[the study of adsorption in BEEF-vdW (on RPBE's structures)] Th₄Si₃S(100) surface (I4/mmm): standard deviation of the nitrogen adsorption energy over the BEEF-vdW ensemble = 0.31 eV
[the study of adsorption in BEEF-vdW (on RPBE's structures)] Mn₃CoSi₄(112̄0) surface (R3), slab: large: standard deviation of the nitrogen adsorption energy over the BEEF-vdW ensemble = 0.25 eV, standard deviation of the oxygen adsorption energy over the BEEF-vdW ensemble = 0.24 eV, BEEF-vdW ensemble uncertainty in the adsorption energy difference between N and O = 0.17 eV
[the study of adsorption in BEEF-vdW (on RPBE's structures)] HfNi4As2 (P42/mnm), (211) surface: standard deviation of the nitrogen adsorption energy over the BEEF-vdW ensemble = 0.25 eV
[the study of adsorption in BEEF-vdW (on RPBE's structures)] BaMn2As2 (I4/mmm), (100) surface, slab: large: standard deviation of the nitrogen adsorption energy over the BEEF-vdW ensemble = 0.35 eV
[the study of adsorption in BEEF-vdW (on RPBE's structures)] Ta₄VGe₃(101) surface (I4/mcm), slab: large: standard deviation of the nitrogen adsorption energy over the BEEF-vdW ensemble = 0.24 eV
[the study of adsorption in BEEF-vdW (on RPBE's structures)] TiMnPt₂(112) surface (I4/mmm), slab: large: standard deviation of the nitrogen adsorption energy over the BEEF-vdW ensemble = 0.22 eV, standard deviation of the oxygen adsorption energy over the BEEF-vdW ensemble = 0.24 eV, BEEF-vdW ensemble uncertainty in the adsorption energy difference between N and O = 0.26 eV